First-principles data

We ran r²SCAN on wurtzite GaN with Lu on 16.7% of the cation sites ((0001) film at +2% biaxial strain, one quasi-random Ga40Lu8N48 cell, uniform polarization reversal through the layered hexagonal structure) (remark: not checked against measurements) and found that its energy barrier to polarisation reversal, ΔE_b is 362.1 meV per formula unit, its reaction energy of polarization switching, E_final − E_initial, without dopant rearrangement is 0.6 meV per formula unit and its P_s along c (ΔP/2) is 114.2 μC/cm2.
We ran PBEsol on polar Pca2₁ Hf0.5Zr0.5O2 with cation-site fractions of 6.25% Ga and 6.25% Ta (stress-free, single Hf14Zr14Ga2Ta2O64 special quasirandom structure, collective polarization reversal through the Pbcm intermediate with oxygen crossing the cation planes) (remark: not checked against measurements) and found that its energy barrier to polarisation reversal, ΔE_b is 143.2 meV per formula unit, its reaction energy of polarization switching, E_final − E_initial, without dopant rearrangement is 3.0 meV per formula unit and its P_s along c (ΔP/2) is 71.8 μC/cm2.
We ran HSE06 on r²SCAN+rVV10 geometries on polar Pca2₁ ZrO2 containing Al on 6.25% of cation sites together with compensating O-site vacancies on 1.56% of O sites (uniform switching through the tetragonal structure, (001) film, ε_biax = -2%, one quasirandom Zr30Al2O63 cell) (remark: not checked against measurements) and found that its energy barrier to polarisation reversal, ΔE_b is 45.8 meV per formula unit.
We ran r²SCAN on AlN (wurtzite), Ca content 8.33% and Si content 8.33% of cation sites ((0001) epitaxial film, biaxial strain of +1%, alloy modelled by one Al40Ca4Si4N48 SQS, spatially uniform P reversal passing through hexagonal BN-like layers) (remark: not checked against measurements) and found that its energy barrier to polarisation reversal, ΔE_b is 398.2 meV per formula unit, its reaction energy of polarization switching, E_final − E_initial, without dopant rearrangement is 2.3 meV per formula unit and its P_s along c (ΔP/2) is 128.0 μC/cm2.
When wurtzite Al0.75Sc0.25N with Lu on 12.5% of the cation sites (stress-free, one quasi-random Al30Sc12Lu6N48 cell, uniform polarization reversal through the layered hexagonal structure) is calculated with HSE06 on r²SCAN+rVV10 geometries (remark: not checked against measurements), the energy barrier to polarisation reversal, ΔE_b is 98.9 meV per formula unit.
When polar Pca2₁ ZrO2 containing Mn on 3.12% of cation sites together with compensating O-site vacancies on 1.56% of O sites (zero stress, single Zr31MnO63 SQS, lowest-energy unconstrained switching path found, 32 f.u. reversed) is calculated with r²SCAN (remark: not checked against measurements), the energy barrier to polarisation reversal, ΔE_b is 30.2 meV per formula unit.
We ran r²SCAN on polar orthorhombic (Pca21) HfO2 ((101) film at -2% biaxial strain, uniform polarization reversal with oxygen crossing the cation planes, through Pbcm) (remark: not checked against measurements) and found that its energy barrier to polarisation reversal, ΔE_b is 160.2 meV per formula unit and its P_s along c (ΔP/2) is 68.1 μC/cm2.
We ran r²SCAN+rVV10 on polar orthorhombic (Pca21) Hf0.5Zr0.5O2 with La on 6.25% of the cation sites and compensating vacancies on 1.56% of the O sites ((111) film at 0% biaxial strain, one quasi-random Hf15Zr15La2O63 cell, uniform polarization reversal with oxygen crossing the cation planes, through Pbcm) (remark: not checked against measurements) and found that its energy barrier to polarisation reversal, ΔE_b is 137.3 meV per formula unit, its reaction energy of polarization switching, E_final − E_initial, without dopant rearrangement is 5.6 meV per formula unit, its P_s along c (ΔP/2) is 65.4 μC/cm2 and its spontaneous polarization P_s perpendicular to the film plane is 38.0 μC/cm2.
When w-Ga0.75Sc0.25N:Gd with Gd at 12.5% of cation sites (zero stress, single Ga30Sc12Gd6N48 SQS, lowest-energy unconstrained switching path found, 48 f.u. reversed) is calculated with LDA (remark: not checked against measurements), the energy barrier to polarisation reversal, ΔE_b is 67.5 meV per formula unit.
When w-Al0.67Sc0.33N:Ga with Ga at 8.33% of cation sites (film orientation (0001), -1% biaxial strain, single quasi-random Al28Sc16Ga4N48 supercell, lowest unconstrained path located for switching 48 formula units) is calculated with LDA (remark: not checked against measurements), the energy barrier to polarisation reversal, ΔE_b is 73.7 meV per formula unit.
When w-GaN:Lu with Lu at 8.33% of cation sites (zero stress, single Ga44Lu4N48 SQS, lowest-energy unconstrained switching path found, 48 f.u. reversed) is calculated with r²SCAN+rVV10 (remark: not checked against measurements), the energy barrier to polarisation reversal, ΔE_b is 105.4 meV per formula unit.
We ran PBEsol on polar Pca2₁ ZrO2 containing Cr on 6.25% of cation sites together with compensating O-site vacancies on 1.56% of O sites (stress-free cell, one SQS of composition Zr30Cr2O63, uniform +P to -P reversal, polar ↔ spacer layers) (remark: not checked against measurements) and found that its energy barrier to polarisation reversal, ΔE_b is 34.8 meV per formula unit, its reaction energy of polarization switching, E_final − E_initial, without dopant rearrangement is 16.0 meV per formula unit and its P_s along c (ΔP/2) is 46.8 μC/cm2.